Calculated properties

## zinc blende GaAs (F-43m), Zr substituting for Ga (Zr(Ga)), charge 0, spin 1/2, about D2 symmetry, nucleus: As with 3 Ga at 2.44 to 2.45 Å and 1 Zr at 2.61 Å, 2.61 Å from the atom with the most spin, mean of 4 alike
r²SCAN on HSE06 geometries results
remark: another electronic state than HSE06's; the isotropic part lacks core polarization; in a test radical the isotropic part was over 25% off the all-electron value
isotropic hyperfine coupling to arsenic-75: -36.3 MHz
⁷⁵As anisotropic hyperfine constant b (A∥ = a + 2b): -2.46 MHz